Simulation summary

With r2SCAN+U, we obtain for cobalt(IV) oxide (CoO2) (space group I4_1/amd) a shear modulus of 67 GPa and a modulus of elasticity in tension of 169 GPa. With DFT (r2SCAN), we obtain for La1 N3 Y2 (space group P6_1) a shear modulus of 35 GPa and a modulus of elasticity in tension of 96 GPa. Calculations on ordered In0.75Ga0.25P (space group P-4m2) with r2SCAN+rVV10 yield a shear modulus of 38 GPa and a modulus of elasticity in tension of 97 GPa. Calculations on Al1 Fe1 Ga1 (space group I4mm) with DFT (r2SCAN) yield a shear modulus of 98 GPa and a modulus of elasticity in tension of 231 GPa. Calculations on Ag1 Rb1 S2 Se1 Zr1 (space group Pnma) with DFT (r2SCAN) yield a shear modulus of 19 GPa and a modulus of elasticity in tension of 48 GPa. With DFT (r2SCAN), we obtain for Ca1 Mo3 S4 (space group P-1) a shear modulus of 37 GPa and a modulus of elasticity in tension of 90 GPa. With DFT (r2SCAN), we obtain for Al6 P8 Si1 Zn1 (space group P3m1) a shear modulus of 50 GPa and a modulus of elasticity in tension of 127 GPa. Calculations on Ca1 Cs2 H4 (space group I4/mmm) with r2SCAN+rVV10 yield a shear modulus of 11 GPa and a modulus of elasticity in tension of 26 GPa. Calculations on Ni7Cu4Sn3Sb5 (space group Amm2) with DFT (r2SCAN) yield a shear modulus of 45 GPa and a modulus of elasticity in tension of 119 GPa. With DFT (r2SCAN), we obtain for Li1 Rh2 Si2 (space group P4/mbm) a shear modulus of 77 GPa and a modulus of elasticity in tension of 201 GPa. Calculations on Cs6 Ga1 In1 Nb8 O48 W8 (space group P1) with r2SCAN+U yield a shear modulus of 47 GPa and a modulus of elasticity in tension of 122 GPa. Calculations on Al17 As35 Ga18 Ge2 (space group P1) with DFT (r2SCAN) yield a shear modulus of 46 GPa and a modulus of elasticity in tension of 115 GPa. With DFT (PBEsol), we obtain for TiSb2 (space group C2/m) a shear modulus of 44 GPa and a modulus of elasticity in tension of 114 GPa. Calculations on ordered Ga1.125Al0.875O3 (space group Pm) with DFT (r2SCAN) yield a shear modulus of 93 GPa and a modulus of elasticity in tension of 241 GPa. Calculations on Zr2CoAl3 (space group R-3m) with DFT (r2SCAN) yield a shear modulus of 96 GPa and a modulus of elasticity in tension of 229 GPa. With DFT (r2SCAN), we obtain for DyMgCu4 (space group F-43m) a shear modulus of 50 GPa and a modulus of elasticity in tension of 129 GPa.